1. monoclinic ZrO2, Nb(Zr)–Cl(O) complex, charge +1, spin 1/2, on the O site with 3 Zr at a mean 2.09 Å, about C1 symmetry, nucleus: Zr with 7 O at 2.04 to 2.26 Å, 3.35 Å from the atom with the most spin: DD-PBE0 on HSE06 geometries (remark: hardly checked against measurements for such a metal; the isotropic part lacks core polarization) b(⁹¹Zr) (axial hf coupling, A∥ = a + 2b) 0.59 MHz
2. baddeleyite-type HfO2, O(i)–Zr(Hf) complex, charge +1, spin 1/2, about C1 symmetry, nucleus: Zr with 8 O at 2.10 to 2.29 Å, part of the defect, 2.18 Å from the atom with the most spin: DD-PBE0 on HSE06 geometries (remark: this charge is never the stable one; the isotropic part lacks core polarization) b(⁹¹Zr) (axial hf coupling, A∥ = a + 2b) -0.28 MHz
3. α-Al2O3, Zr(Al)–Y(Al) complex, charge 0, spin 1/2, about C3 symmetry, nucleus: Zr with 6 O at 2.05 to 2.16 Å, part of the defect and with the most spin: HSE06 hybrid DFT (remark: hardly checked against measurements for such a metal; the orbital term is left out, and may be large; the isotropic part lacks core polarization) b(⁹¹Zr) (axial hf coupling, A∥ = a + 2b) -16.8 MHz
4. HfZrO4 in Pc, Al on Hf's site next to interstitial H, polar orthorhombic phase, Hf and Zr in alternate (001) planes, charge -1, spin 1/2, about C1 symmetry, nucleus: Zr with 7 O at 2.04 to 2.31 Å, 3.55 Å from the atom with the most spin: r2SCAN on HSE06 geometries (remark: hardly checked against measurements for such a metal; this charge is never the stable one; the orbital term is left out, and may be large; the isotropic part lacks core polarization; in a test radical the isotropic part was over 25% off the all-electron value) b(⁹¹Zr) (axial hf coupling, A∥ = a + 2b) 0.53 MHz
5. AlN, Zr(Al)–Sc(Al) complex, charge -1, spin 1, about Cs symmetry, nucleus: Zr with 5 N at 2.09 to 2.71 Å, part of the defect and with the most spin: r2SCAN on HSE06 geometries (remark: hardly checked against measurements for such a metal; the orbital term is left out, and may be large; the isotropic part lacks core polarization; in a test radical the isotropic part was over 25% off the all-electron value) b(⁹¹Zr) (axial hf coupling, A∥ = a + 2b) -6.36 MHz